At the scalar-relativistic MP2 level, an isolated pair of neutral F and Pb atoms (lowest electronic state found, head-on collision, by centre-of-mass energy) (remark: not checked against measurements) shows a minimum approach distance at an energy of 300 eV of 0.745 Å, a minimum approach distance at an energy of 1000 eV of 0.524 Å and a minimum approach distance at an energy of 3000 eV of 0.3552 Å.

At the rev-vdW-DF2 level, the reaction Ti(N(CH3)2)Cl* → TiCl* + N(CH3)2* on Si-terminated C54-TiSi2(111) (remark: this method missed its lab check) shows a forward barrier E$_{a}$,fwd, referenced to the adsorbed reactant of 0.15 eV.

According to r2SCAN, a substitutional Te dopant in Si-I (total magnetization (μB): 1 for q = +1, 0 for q = 0) (remark: this method missed its lab check) has a (0/1+) level relative to the valence band maximum of 0.67 eV and a (0/1+) level's depth below the conduction band minimum of 0.11 eV. Experimentally, Si (Fd-3m) has a defect level below the conduction band of 198.8 meV (for Te, donor, optical ionisation energy).

According to PBE0-D3(BJ)//ωB97X-D3(BJ), the gas-phase dissociation c-C4F8 → c-C4F7 + F (parent molecule: octafluorocyclobutane) (remark: not checked against measurements) has a 0 K bond dissociation energy of 4.67 eV.

At the r²SCAN-D4 on a saddle from the learned potential OrbMol-v2 level, the exchange reaction NbCl$_{5}$(g) + Al(N(CH$_{3}$)$_{2}$)3(g) → Nb(N(CH$_{3}$)$_{2}$)Cl$_{4}$(g) + Al(N(CH$_{3}$)$_{2}$)2Cl(g) (remark: not checked against measurements; DFT didn't confirm this saddle) shows an electronic energy of the transition structure in step 2 of the 2-step singlet mechanism referenced to the isolated reactants of -84.6 kJ mol⁻¹.

According to r2SCAN, interstitially incorporated Y in amorphous Si$_{3}$N$_{4}$ (charge state +1, averaged over the lowest-energy site in each cell) (remark: this method missed its lab check; a learned potential made the glass; the guest binds to a flaw of the glass in some cells) has a d$_{min}$(Y–X), X = any neighbouring atom of 2.27 Å.

According to TASK on r²SCAN+rVV10 geometries, (0001)-oriented wurtzite Al$_{0.67}$Sc$_{0.33}$N between shorted (111)-oriented aluminum electrodes (thickness 16 cation planes, cation-ordered alloy (zigzag chains of the less abundant cation), fcc-Al strained in plane to the ferroelectric, atomically sharp interfaces, monodomain) (remark: the same calculation in r2SCAN+rVV10 missed its lab check; an electrode reconstructed; includes any change in the interface's bonding) has a change in electron barrier height on polarisation reversal (pointing away from the electrode minus towards it) of -0.25 eV.

According to r²SCAN+rVV10, 2 Sb atoms clustered on an α-cristobalite SiO$_{2}$(101) surface having 4.9 single surface hydroxyls (one OH per Si) per nm² (adsorbed without reacting with the surface) (remark: this method missed its lab check) has an energy of the heaped or upright form less the flat-lying form of 0.08 eV.

At the r2SCAN level, K migration by the interstitial mechanism in wurtzite GaN [P63mc] (path: the lowest for long-range travel within one plane, charge +1) (remark: a rival form or path lies close; not checked against measurements) shows an E$_{m}$(ΔV/V$_{0}$ = -1.5%, hydrostatic strain) of 0.504 eV, an E$_{m}$(ΔV/V$_{0}$ = +1.5%, hydrostatic strain) of 0.505 eV, an activation energy for migration under +2% biaxial strain in the (001) plane of 0.331 eV, a diffusion barrier for the most favourable orientation under uniaxial [100] loading, strain -1% of 0.542 eV and a diffusion barrier for the most favourable orientation under uniaxial [100] loading, strain +1% of 0.477 eV.

According to r²SCAN+rVV10, the band of the bend of OH bonded to two Hf (the 3rd highest in wavenumber of 5 such; one mode per cell) at the reacting site before the step O-H* + O-HfCl3* → (O)2HfCl2* + HCl (earlier: HfCl4 binds at O-H and loses Cl as HCl) on hydroxylated monoclinic HfO2(-111), with 2.3 terminal OH and 2.3 bridging OH per nm² (1.3 nm² cell) (remark: such values missed their lab check in r2SCAN+rVV10) has a harmonic frequency ω of 780 1/cm.

According to PBEsol, vacancy-compensated Dy-doped ZrO$_{2}$ (monoclinic, P21/c) with 6.25% Dy on cation sites and 1.56% vacancies on O sites (0 GPa, Zr$_{30}$Dy$_{2}$O$_{63}$ quasirandom supercell, single configuration) (remark: not checked against measurements) has a total energy difference with respect to the polar Pca2_1 polymorph of -43.4 meV per formula unit.

At the r²SCAN+rVV10 level, the reaction SiH4(g) → SiH3* + H* (dissociative adsorption; SiH3 goes to the N atom and H to the In atom) at two bonded surface atoms (bare In and bare N) on clean InN(10-10) (1.61 nm² cell) (remark: this method missed its lab check on barriers) shows an activation barrier relative to the adsorbed state of 0.20 eV, a saddle-point energy relative to the separated reactants of -0.27 eV, an energy barrier of the reverse step of 2.37 eV and a max(E$_{j}$ − E$_{i}$) over all states i and later states j of the reaction path of 0.20 eV.

At the HSE06-D3(BJ)//r²SCAN+rVV10 with a ωB97M-V cluster correction level, the etch step (*C)3SiH + H2O(g) → (*C)2SiH(OH) + *CH (H2O breaking the Si-C back bond) on 4H-SiC(0001), with one H on each top Si atom (0.98 nm² cell) (remark: not checked against measurements; on the hexagonally stacked one of this polytype's two terraces) shows a reactant adsorption energy (negative if bound) of -0.10 eV and a reaction energy from separated reactants to product of 0.93 eV.

At the r²SCAN+rVV10//rev-vdW-DF2 level, CH$_{3}$C(C)CCH* dissociation into CH$_{3}$CC* and CHC* on Ru(0001) (remark: not checked against measurements) shows a ΔE$_{r}$ (each adsorbed species calculated separately) of -0.05 eV.

According to transition-state theory on r²SCAN+rVV10, the reaction SiH2Cl2(g) → SiHCl2* + H* (dissociative adsorption) at the two atoms of one dimer (bare Si and bare Si) on clean Si$_{0.5}$Ge$_{0.5}$(001)-(2×1) strained to Si (−2.0%) (cell cross-section 2.36 nm² parallel to the surface) (remark: this method missed its lab check on barriers; one random arrangement of the alloy) has a base-10 logarithm of the per-site rate (s⁻¹, per free site) of barrier crossing from the gas at 1 Torr and 400 °C of 2.3, a base-10 logarithm of the per-site rate (s⁻¹, per free site) of barrier crossing from the gas at 1 Torr and 600 °C of 2.1, a base-10 logarithm of the per-site rate (s⁻¹, per free site) of barrier crossing from the gas at 1 Torr and 800 °C of 2.0, a base-10 logarithm of the per-site rate (s⁻¹, per free site) of barrier crossing from the gas at 1 Torr and 1000 °C of 2.0, a lg(k/s⁻¹), adsorbed state → TS, at 400 °C of 9.9 and a lg(k/s⁻¹), adsorbed state → TS, at 600 °C of 10.3.

At the RPBE//rev-vdW-DF2 level, ZrSi$_{2}$(010) surface [Cmcm] (outer planes as cut: Zr/Si2/Zr/Si at depths of 0.0/2.1/4.3/5.0 Å, axes: 3.7 × 14.8 × 3.7 Å) (remark: not checked against measurements) shows a vacuum work function of 3.5 eV. When ZrSi2 (Cmcm) is measured, the work function is 3.95 eV.